Calculated properties

| crystal | symmetry | functional | result |
|---|---|---|---|
| CaCu4In | F-43m | r2SCAN | average volume per atom 16 Å³ per atom |
| Cd4Mg4Se7Te | Pmm2 | PET-OMat-S (machine-learned potential) | G_Hill 15.50 GPa; Hill-averaged Young's modulus 41.53 GPa; Poisson's ratio (Voigt–Reuss–Hill average) 0.340; polycrystalline longitudinal sound velocity 3.823 km s⁻¹; aggregate shear-wave velocity VS 1.884 km s⁻¹; Debye characteristic temperature from elastic data 204.6 K |